crystal	system	functional	remark	forward barrier from the local minimum just before the transition state [eV]	reverse barrier from the local minimum just after the transition state [eV]
elementary step *CH3C(O)2CHC(CH3)O → *acac + *O over Mo(111)	acac: acetylacetonate	non-spin-polarized r2SCAN+rVV10//rev-vdW-DF2	the same calculation in rev-vdW-DF2 missed its lab check; these minima needn't be the lowest	0.209	0.186